Simulation summary

Sc3ThAs4 [Pm-3m, #221], tin substitutional on arsenic (SnAs) (next to 6 Sc), doped with 6.25% tin by DFT (r2SCAN) -> a-axis length 5.703 Å, mean dopant-site bond length (CN = 6) 2.936 Å, change in cell volume per atom 1.233 %